Simulation summary

Y5AgSe3S (Cm) | PET-MAD-S 1.6 (machine-learned potential) | bulk elastic modulus 74 GPa
Y2MnSnO6 (R3), neutral vacancy on the oxygen sublattice (site 2 of 2), 40-atom host supercell, chemical potentials taken from the elemental phases | PBEsol | defect formation energy 4.8 eV
LiTlZnSe2 (C2/m), (010)-oriented surface, film 4.1 angstroms in thickness | HSE12+SOC | E_vac − E_VBM 5.7 eV
Mg2Sc2Au2AgZn (P-4m2), neutral vacancy on the gold sublattice (site 2 of 2), 32-atom supercell | PBEsol | electronic DOS in a window of about ±0.4 eV centered on the Fermi energy 0.558 states/eV per atom
ZrTa2C3 (I4/mmm), (001) surface, 20.3 Å film | r²SCAN+rVV10 | workfunction 3.7 eV
Y2CuGa, (110)-cut slab, thickness ~7 Å, Al replacing the outermost Ga atoms | PBEsol | workfunction 3.8 eV
Ba2ZnGa4Ge3 (P-4m2), neutral zinc on the germanium site (4-fold site), 30-atom supercell | HSE06 | electronic DOS in a window of about ±0.4 eV centered on the Fermi energy 0.244 states/eV per atom
Be3SeS2 (C2/m) | sX-LDA | harmonic average of the effective mass of holes over crystal directions 0.578 m_e
Zn6S2Se3Te (P-4m2) | LDA | computed largest energy gap near the Fermi level 0.899 eV | computed E_LUMO − E_HOMO 0.899 eV
RbNaS (P4/nmm), (100)-oriented surface, film 4.7 angstroms in thickness | r2SCAN | E_vac − E_VBM 2.6 eV
Nb4Co5Sb5 (I-4), titanium at the niobium position, 1/8 substitution | r2SCAN | maximum spin magnetic moment on a single atom 0.168 μ_B
Ca2HgBr6 (C2/m), freestanding sheet, 2L | HSE12s+SOC | computed bandgap 3.3 eV
La4RhO7 (C2/m), neutral interstitial hydrogen atom, 36-atom host supercell, chemical potentials taken from the elemental phases | optPBE-vdW (remark: doubtful: it includes the strain energy of another functional's geometry) | defect formation energy -0.3 eV
Ru3RhPt (P3m1), Pd substituting for Rh (next to 6 Rh and 6 Ru), 25% Pd | PBEsol | electronic DOS in a window of about ±0.4 eV centered on the Fermi energy 1.071 states/eV per atom
Ba2SrReO6 (I4/m) | r2SCAN | crystal density 6.824 g/cc | mean nearest-neighbour distance 2.140 Å | cell parameter a 6.009 Å | c-axis length 8.686 Å | average bond length from Ba to its 6 closest atoms 2.857 Å | average bond length from Sr to its 6 closest atoms 2.413 Å
Sc5Ga3N8 (P2/m), Sn substituting for Ga (site 2 of 2), 1 in 6 | r2SCAN | ΔE_sub 1.7 eV
MgScGa (P63/mmc), (10-10) surface, 12.3 Å film | HSE06 (remark: doubtful) | electronic DOS in a window of about ±0.2 eV centered on the Fermi energy 0.666 states/eV per atom
K3H2GeNO3 (P-1), neutral N vacancy, 40-atom cell | r2SCAN | net spin magnetisation per cell 1 μ_B | maximum spin magnetic moment on a single atom 0.040 μ_B
K2NiF4-type dicalcium silicate, platinum at the calcium position, 1/10 substitution | MACE-MPA-0 (machine-learned potential) | ΔE_sub 8.1 eV
CaScCuS2Te (Cmcm), neutral Te-on-S antisite, 36-atom cell, from the pure elements | HSE06 (remark: doubtful: it includes the strain energy of another functional's geometry) | defect formation energy 1.1 eV
Hf4Zr8AgAu3 (I4/mmm) | r2SCAN | crystal density 10.46 g/cc | mean nearest-neighbour distance 3.028 Å | cell parameter a 6.421 Å | c-axis length 16.50 Å | average bond length from Ag to its 12 closest atoms 3.072 Å | average bond length from Au to its 12 closest atoms 3.066 Å
Sr5Pd2Ag (Fmmm), neutral vacancy on the silver sublattice, 32-atom host supercell, chemical potentials taken from the elemental phases | r2SCAN | defect formation energy 0.9 eV
MgAu2Sn (Fm-3m) | r2SCAN | V/N 19 Å3/atom
AlSiP3 (Pnma), (001) surface, 6.1 Å film | HSE12s | computed bandgap 1.8 eV